Simulation summary

At the r²SCAN+rVV10 level, non-polar orthorhombic (Pbcn) ZrO2 with Sc on 6.25% of the cation sites and Ta on 6.25% of the cation sites (stress-free, one quasi-random Zr28Sc2Ta2O64 cell) shows a mean Bader charge of Sc of 2.14 e, a mean Bader charge of Zr of 2.70 e, a mean Bader charge of Ta of 3.05 e and a mean Bader charge of O of -1.34 e.
At the r²SCAN+rVV10 level, tetragonal (P42/nmc) ZrO2 with Sc on 6.25% of the cation sites and Mo on 3.12% of the cation sites (stress-free, one quasi-random Zr29Sc2MoO64 cell) shows a mean Bader charge of Sc of 2.14 e, a mean Bader charge of Zr of 2.70 e, a mean Bader charge of Mo of 2.81 e and a mean Bader charge of O of -1.33 e.